DFT results

Within r2SCAN+rVV10, a substitutionally disordered alloy of Ge(Se₁₋ₓSₓ)₂ (x = 0.75) (space group Fdd2) is found to have a mean separation between nearest-neighbor germanium and selenium atoms of 2.36 angstrom and a mean separation between nearest-neighbor germanium and sulfur atoms of 2.23 angstrom.